Simulation summary

## Ti2TaMo2 in R-3m, no. 166
r2SCAN results
resistivity from phonons at 300 K (in the basal plane): 50.36 μΩ cm
resistivity from phonons at 300 K (along c): 42.02 μΩ cm
electron-phonon coupling constant λ: 0.678
electrons' mean free path at 300 K: 2.492 nm

## ZrIn2Al in I4/mmm, no. 139, fixed ZrIn2Ga cell
WC results
density of states within about 0.2 eV of the Fermi level: 0.325 states/eV per atom
mean Fermi velocity: 6.567 10⁵ m/s